Computed values

r2SCAN+SOC predicts that CsPbTlCl6 in P312 (-1% biaxial strain in the (11-20) plane) has a calculated band gap of 2.39 eV.